First-principles data

Formula, Symmetry, System, Functional, Remark, Calculated band gap [eV]
orthorhombic Ag1 Cu1 O1, "Cmme, no. 67", uniaxial [001] strain of +2%, hybrid DFT (HSE06), "doubtful: the step to a band edge, which was taken from another method's bands, may not hold here", 1.55